alpha-AgGaO2 (R-3m), +3% uniaxial strain along [1-100] by BEEF-vdW -> strain energy per atom 5.749 meV atom⁻¹, uniaxial stress (tension positive) 4.856 GPa
tetragonal Cu3AsS4 (I-42m), +2% [100] uniaxial strain by MACE-MPA-0 (machine-learned potential) -> strain energy per atom 0.939 meV atom⁻¹, uniaxial stress (tension positive) 0.828 GPa
rhombohedral TaLi7O6 (R3), (11-20)-plane biaxial strain: -2.25%, cell clamped out of plane by DFT-PBEsol -> strain energy per atom 7.261 meV atom⁻¹, mean in-plane stress σ_∥ (positive = tensile) -5.931 GPa
zincblende ZnS, (110) biaxial strain, ε = -0.8% by PET-MAD-S 1.6 (machine-learned potential) -> strain energy per atom 1.139 meV atom⁻¹, mean in-plane stress σ_∥ (positive = tensile) -1.163 GPa
InGaS2Se (Cmc21), -1.5% uniaxial strain along [010] by DFT (LDA) -> strain energy per atom 0.604 meV atom⁻¹, uniaxial stress (tension positive) -0.606 GPa
tetragonal Cs2GeF2Cl4 (I4/mmm), (001) biaxial strain, ε = +1% by DFT-PBEsol -> strain energy per atom 0.231 meV atom⁻¹, mean in-plane stress σ_∥ (positive = tensile) 0.130 GPa
Zn4SSe3 (P3m1), -1.5% biaxial strain in the (0001) plane, other dimensions held by PET-OMAD-S (machine-learned potential) -> strain energy per atom 4.827 meV atom⁻¹, mean in-plane stress σ_∥ (positive = tensile) -2.483 GPa
tetragonal Ru4Nb5Hf3 (I4/mmm), +2% [001] uniaxial strain by DFT-PBEsol (remark: doubtful) -> strain energy per atom 2.793 meV atom⁻¹
tetragonal ZnPdLa2As2O2 (P-4m2), (110) biaxial strain, ε = +1.6% by MACE-MPA-0 (machine-learned potential) -> strain energy per atom 3.880 meV atom⁻¹, mean in-plane stress σ_∥ (positive = tensile) 2.062 GPa
trigonal AlInP2 (P3m1), (0001) biaxial strain, ε = -1.5% by PBEsol+D3(BJ) -> strain energy per atom 5.285 meV atom⁻¹, mean in-plane stress σ_∥ (positive = tensile) -2.549 GPa
rhombohedral IrLaH6 (R-3m), (11-20) biaxial strain, ε = -1.2% by r²SCAN+D3(BJ) -> strain energy per atom 1.370 meV atom⁻¹, mean in-plane stress σ_∥ (positive = tensile) -2.008 GPa
monoclinic IO2F (Cc), (010)-plane biaxial strain: +3%, cell clamped out of plane by rVV10 -> strain energy per atom 4.568 meV atom⁻¹, mean in-plane stress σ_∥ (positive = tensile) 1.368 GPa
trigonal Ca2SrF6 (P-31m), (0001)-plane biaxial strain: +1.6%, cell clamped out of plane by DFT-PBEsol -> strain energy per atom 3.962 meV atom⁻¹, mean in-plane stress σ_∥ (positive = tensile) 2.309 GPa
TeSeO6 (R-3), -1.2% uniaxial strain along [0001] by DFT-PBEsol -> strain energy per atom 1.062 meV atom⁻¹, uniaxial stress (tension positive) -2.648 GPa
tetragonal PbMg2SiSb4 (I-4), (001) biaxial strain, ε = +1.6% by vdW-DF2 -> strain energy per atom 2.269 meV atom⁻¹, mean in-plane stress σ_∥ (positive = tensile) 0.614 GPa
rhombohedral Zn2SeTe (R3m), (0001) biaxial strain, ε = +2% by DFT-r2SCAN -> strain energy per atom 6.656 meV atom⁻¹, mean in-plane stress σ_∥ (positive = tensile) 2.144 GPa
monoclinic Ta2ScLaO8 (C2), (100) biaxial strain, ε = -3% by r²SCAN+SOC -> strain energy per atom 22.88 meV atom⁻¹, mean in-plane stress σ_∥ (positive = tensile) -10.37 GPa
tetragonal CdPb6Se7 (I4/mmm), (110) biaxial strain, ε = +1% by DFT-PBEsol -> strain energy per atom 2.348 meV atom⁻¹, mean in-plane stress σ_∥ (positive = tensile) 1.324 GPa
cubic CdNi4Yb (F-43m), (111) biaxial strain, ε = -1% by SevenNet-0 (machine-learned potential) -> strain energy per atom 1.865 meV atom⁻¹, mean in-plane stress σ_∥ (positive = tensile) -2.215 GPa
MgIr3 (Imm2), -2.25% biaxial strain in the (001) plane, other dimensions held by PET-OMat-S (machine-learned potential) -> strain energy per atom 29.78 meV atom⁻¹, mean in-plane stress σ_∥ (positive = tensile) -15.25 GPa
rhombohedral perovskite AlLaO3, (0001) biaxial strain, ε = -3% by r²SCAN+D3(BJ)-ATM -> strain energy per atom 30.19 meV atom⁻¹, mean in-plane stress σ_∥ (positive = tensile) -15.71 GPa
trigonal W2InCsO8 (P-3m1), (10-10) biaxial strain, ε = -1% by WC -> strain energy per atom 0.616 meV atom⁻¹, mean in-plane stress σ_∥ (positive = tensile) -0.462 GPa
2H-SnS2 (P-3m1), +1.5% shear strain between [1-100] and [0001] by PET-MAD-S 1.6+D3(BJ) (machine-learned potential) -> strain energy per atom 0.203 meV atom⁻¹, shear stress τ 0.169 GPa
tetragonal Al2SrTe4 (P4/nbm), (110) biaxial strain, ε = -1% by DFT-r2SCAN -> strain energy per atom 1.411 meV atom⁻¹, mean in-plane stress σ_∥ (positive = tensile) -0.680 GPa
orthorhombic AlInPAs (Pmm2), +1.5% strain along the [001] axis, no transverse cell relaxation by DFT-r2SCAN -> strain energy per atom 1.769 meV atom⁻¹, uniaxial stress (tension positive) 1.554 GPa
L12 MnNi3 (Pm-3m), -2% uniaxial strain along [110] by MEAM (force field) -> strain energy per atom 3.032 meV atom⁻¹, uniaxial stress (tension positive) -4.429 GPa
tetragonal B3N2P (I-4m2), (110) biaxial strain, ε = -0.75% by DFT-PBEsol -> strain energy per atom 1.762 meV atom⁻¹, mean in-plane stress σ_∥ (positive = tensile) -4.877 GPa
CuBS2 (I-42d), +3% biaxial strain in the (110) plane by r²SCAN+D3(BJ) -> strain energy per atom 19.93 meV atom⁻¹, mean in-plane stress σ_∥ (positive = tensile) 7.361 GPa
monoclinic TiZrTe4 (P2/m), -3% [001] uniaxial strain by DFT (LDA) -> strain energy per atom 6.352 meV atom⁻¹, uniaxial stress (tension positive) -2.452 GPa
tetragonal InAlN2 (P-4m2), +3% strain along the [100] axis, no transverse cell relaxation by r²SCAN+D3(BJ) -> strain energy per atom 11.10 meV atom⁻¹, uniaxial stress (tension positive) 9.091 GPa
hexagonal MgCN2 (P63/mmc), under +0.75% shear between [1-100] and [11-20] by PET-MAD-S 1.6 (machine-learned potential) -> strain energy per atom 0.093 meV atom⁻¹, shear stress τ 0.387 GPa
In3Ga5P2As6 (R3m), +3.6% shear strain between [1-100] and [0001] by PET-OMAD-S (machine-learned potential) -> strain energy per atom 2.632 meV atom⁻¹, shear stress τ 0.953 GPa